DFT results

hybrid DFT (HSE06) run on CaTiIrO6 (P-31c, #163) finished: high-frequency dielectric constant = 5.77, index of refraction (n) = 2.40, birefringence δ = 0.690, below-bandgap Fresnel reflectance = 0.170, optical polarizability = 16.7 Å³ per formula unit